First-principles data

## NaLiZnTe₂ [I4̄m2, No. 119]
HSE06 results
remark: doubtful
directional harmonic mean hole mass ⟨1/m_h*⟩⁻¹: 0.441 m₀